First-principles data

Calculations on rutile-phase TiO₂ containing 1 Dy and 1 Ta in place of Ti atoms per 16 formula units (Cm symmetry, lowest in energy of the configurations tested, zero-stress cell, axes as in ideal rutile (a ≤ b), single domain at constant strain and 0 K) with r2SCAN+rVV10 with PBEsol's Born charges and ε∞ (remark: this method missed its lab check; the rutile cell can't hold a distortion that may lower it; a very soft mode makes the permittivity uncertain along one axis; functionals disagree on how polar it is; the cell is polar, so this may be a frozen ferroelectric's response; undoped rutile TiO2 comes out much too soft) yield a lowest principal value of the static dielectric constant κ of 220, a principal static dielectric constant ε2 (ε1 ≤ ε2 ≤ ε3) of 322 and a largest principal static dielectric constant of 580. With r2SCAN+rVV10 with PBEsol's Born charges and ε∞, we obtain for Ga/F co-doped SrZrO₃ perovskite (1 Ga replacing Zr and 1 F replacing O per 8 f.u.) (most stable configuration found, fully relaxed, P1 symmetry, pseudocubic a ≤ b ≤ c, clamped single-domain values at 0 K) (remark: this method missed its lab check; the cell is polar, so this may be a frozen ferroelectric's response) a lowest principal value of the static dielectric constant κ of 26.8, a principal static dielectric constant ε2 (ε1 ≤ ε2 ≤ ε3) of 29.1 and a largest principal static dielectric constant of 37.5. Calculations on BaTiO₃ (perovskite) with 2 K_Ba and 1 O-site vacancy per 8 f.u. (lowest-energy configuration found, relaxed at zero stress, space group Cm, pseudocubic axes a ≤ b ≤ c, single domain, clamped, 0 K) with LDA (remark: the same calculation in r2SCAN+rVV10 missed its lab check; the cell is polar, so this may be a frozen ferroelectric's response) yield a lowest principal value of the static dielectric constant κ of 31.6, a principal static dielectric constant ε2 (ε1 ≤ ε2 ≤ ε3) of 70.4 and a largest principal static dielectric constant of 92.0. With PBEsol, we obtain for a (001) superlattice of perovskite BaTiO3 and BaSnO3 (1 and 1 cation planes in turn, stress-free, space group Amm2, pseudocubic axes a ≤ b, single domain at 0 K and fixed strain) (remark: the same calculation in r2SCAN+rVV10 missed its lab check) a lowest principal value of the static dielectric constant κ of 22.0, a principal static dielectric constant ε2 (ε1 ≤ ε2 ≤ ε3) of 28.4 and a largest principal static dielectric constant of 29.1.